Crystal; Space group; Case; Method; Remark; Result
aqueous Ti-O scission with H3PO4 as the etching species (Ti(OH)3-OTi(OH)3 cluster for TiO2); -; no further explicit waters, etchant at 1 mol/L, an alternative to the lowest path found, a path on which the metal first binds the new group; PBE0-D3(BJ)/SMD//B3LYP-D4; "this method missed its lab check; the metal has fewer neighbors than in many solids, so may react far more easily than its film; the metal may hold too few waters; ωB97M-V's barriers on metals are below measured ones; forms with a further bridge, which can be much lower, were left out"; Gibbs energy barrier at 25 °C (largest rise from the reactants or any minimum reached first) 60.6 kJ/mol
aqueous cleavage of the Ga-O bond of Ga(OH)2(H2O)-OIn(OH)2(H2O) (a cluster model of an oxide of In, Ga, Zn or Sn, such as IGZO or ITO) by F⁻; -; 3 additional explicit water molecules, 1 M etchant, pathway in which the metal first binds the incoming group; ωB97M-V/SMD//B3LYP-D4; "this method missed its lab check; includes the metal's uptake of water; the metal may hold too few waters; forms with a further bridge, which can be much lower, were left out"; "Gibbs energy of the reactant complex relative to the separated reactants (25 °C) -33.9 kJ/mol; Gibbs energy of the first transition state relative to the separated reactants (Ga-F forms, 25 °C) -12.5 kJ/mol; Gibbs energy of the intermediate relative to the separated reactants (with the bond whole and a new group other than water on the metal, 25 °C) -33.6 kJ/mol; Gibbs energy of the second transition state relative to the separated reactants (Ga-O breaks, 25 °C) -7.8 kJ/mol"
a 5-atom Mo cluster on bare monoclinic ZrO2(-111); -; lowest form found, unreacted with the surface; PBEsol; "the same calculation in r2SCAN+rVV10 missed its lab check; rests on an intact structure that is metastable against reacting with the surface"; "binding energy per atom against isolated adatoms (positive if bound) 2.56 eV; energy to detach one atom as an isolated adatom 3.02 eV"
3C-SiC; -; interstitial cobalt, q = -1; r2SCAN + T-matrix; "not checked against measurements; the defect's scattering is probably a little low; a charged defect's resonance can depend on the cell's size"; lowest resonant phonon-scattering frequency (sharp or broad, from the scattering phase shifts) 5.6 THz
wurtzite GaN; P63mc; P on N's site next to interstitial Ga, net spin 0 μB at charge +3 and 1 μB at charge +2, in a metastable form at charge +2; HISS; "one charge is never the lowest (negative U); this method missed its lab check"; "transition level above valence band (+3/+2) 2.65 eV; transition level below conduction band (+3/+2) 1.41 eV"
isolated H atom on free-standing pristine single-layer 1H-MoS2; -; -; r2SCAN+rVV10; barely checked against measurements; "binding energy (at its deepest site, against the free atom, positive if bound) 0.76 eV; energy relative to ½ H2 (at its deepest site) 1.57 eV"
(101)-oriented alpha-cristobalite SiO2 with 4.9 Q3 Si-OH surface sites per nm²; -; "band of the bend of OH bonded to Si (mixed with the Si-O stretch of OH bonded to Si; motion of the slab's own bonds; 5 modes per cell) at the reacting site after the step O-SiMe3* + Si2Cl6 → O-Si(SiCl3)Cl2* + SiMe3Cl (earlier: SiMe3(NMe2) binds at O-H and loses NMe2 as HNMe2; SiCl3 = trichlorosilyl), lateral cell size 1.6 nm²"; r2SCAN+rVV10; "not checked against measurements; the product may have lower forms"; infrared intensity (per cell, field normal to the surface) 300 km/mol
amorphous In-Ga-Zn oxide (In:Ga:Zn = 10:1:1); -; O atom (neighbours In at 2.11 Å (which has 5 O), In at 2.17 Å (5 O), In at 2.17 Å (6 O), In at 2.18 Å (6 O)), defect-free, quenched sample 6, 1 eV broadening, energy scale calibrated to ZnO's measured peak; r2SCAN with a full core hole; "not checked against measurements; a learned potential made the glass"; "peak cross-section of the O K-edge absorption (1st of 4 peaks) 1.14 Mb; peak cross-section of the O K-edge absorption (2nd of 4 peaks) 0.71 Mb; peak cross-section of the O K-edge absorption (3rd of 4 peaks) 0.73 Mb; peak cross-section of the O K-edge absorption (4th of 4 peaks) 0.33 Mb"
fluorinated (-111) facet of m-HfO2 carrying 18.3 F per nm²; -; one impact of a neutral 5 eV O atom, straight down the normal, aimed 1.14 Å off the F atom sitting 1.0 Å above the top and 1.30 Å off the Hf atom sitting 0.5 Å below the top, slab at 0 K; RPBE molecular dynamics; "not checked against measurements; the slab relaxed to another structure in this functional; one trajectory, not a mean"; "relaxed depth of the O that stays (below the host's highest atom, negative above it) -0.8 Å; number of the slab's bonds left broken (between the atoms that remain, after relaxing) 3; number of new bonds in the slab (between the atoms that remain, after relaxing) 3"
amorphous 3:2:1 indium-gallium-zinc oxide; -; "In atom (bonded to 5 O and 1 H; to 6 O without the defect; 1.91 Å from the defect) at an O vacancy with one H 6.8 Å away (charge +1; as H on metal; the missing O was bonded to 2 In, 1 Ga and 1 Zn; the metals nearest to the vacant site are Zn at 1.9 Å, In at 1.9 Å, Ga at 2.3 Å, In at 2.5 Å and In at 3.4 Å)"; LAK on r2SCAN geometries; "such values missed their lab check, which had only other elements; a learned potential made the glass; includes a lasting rearrangement of the glass"; quadrupole coupling C_Q of ¹¹⁵In -122 MHz
Ag at the Σ3 (112)[1-10] twin (coherent, symmetric tilt) in bcc W; -; occupying W lattice sites, 2.71 solutes per nm²; PBEsol + Landauer transport; "the same calculation in r2SCAN missed its lab check on pure metals' clean boundaries; may not be converged"; "specific resistance added to the clean boundary's 0.265 fΩ m²; specific resistance 1.23 fΩ m²; mean electron reflection probability 53.1 %; Landauer conductance per area 0.4321 ×10¹⁵ S/m²"
cubic WN; Pm-3m, No. 221; one Br atom captured by the N monovacancy, Br with 4 W and 8 N neighbors, including N vacancy formation, chemical potentials from gaseous Br2 for Br and the pure element for N; r²SCAN; "not checked against measurements; the small cell strains the trapped impurity, raising its energy"; "solution energy (without zero-point energy) 5.40 eV; solution energy (with zero-point energy) 5.44 eV"